DFT results

* low-density amorphous InGaZnO₄ (5.24 g/cm³), O atom (neighbours Ga at 1.88 Å (which has 4 O), Ga at 1.96 Å (3 O), Zn at 2.02 Å (4 O), Zn at 2.20 Å (4 O); 3.05 Å from the defect) at an O vacancy holding one H (charge 0; as H on metal; the missing O was bonded to 2 Ga and 1 Zn; nearest metals Zn at 1.6 Å, Ga at 1.9 Å, Ga at 2.7 Å, Zn at 2.8 Å and Zn at 3.6 Å): DFT (r2SCAN) (remark: not checked against measurements; a learned potential made the glass; this form is never the stable one in HSE06) one-third of the trace of the ¹⁷O hyperfine tensor -66.6 MHz, smallest-magnitude principal component of the oxygen-17 hyperfine interaction -56.4 MHz, ¹⁷O hyperfine tensor eigenvalue of second-largest magnitude -56.5 MHz, oxygen-17 principal hyperfine parameter A of largest magnitude -86.8 MHz
* amorphous 10:1:1 indium-gallium-zinc oxide, O atom (neighbours In at 2.09 Å (which has 5 O), In at 2.13 Å (4 O), In at 2.14 Å (5 O), In at 2.43 Å (7 O); 2.78 Å from the defect) at an O vacancy (charge +1; the missing O was bonded to 2 In and 1 Ga; nearest metals In at 1.8 Å, In at 2.2 Å, Ga at 2.8 Å, In at 3.2 Å and In at 3.5 Å): DFT (r2SCAN) (remark: not checked against measurements; a learned potential made the glass; it may ionize in a larger cell; this form is never the stable one in HSE06) one-third of the trace of the ¹⁷O hyperfine tensor -64.8 MHz, smallest-magnitude principal component of the oxygen-17 hyperfine interaction -52.5 MHz, ¹⁷O hyperfine tensor eigenvalue of second-largest magnitude -52.9 MHz, oxygen-17 principal hyperfine parameter A of largest magnitude -88.8 MHz